Calculated properties

Calculations on I on C's site in 3C-SiC [F-43m] (charge +1) with HSE06 (remark: from a small supercell, whose images affect the defect strongly) yield an on-site force constant of I (in any direction) of 19.1 eV/Å².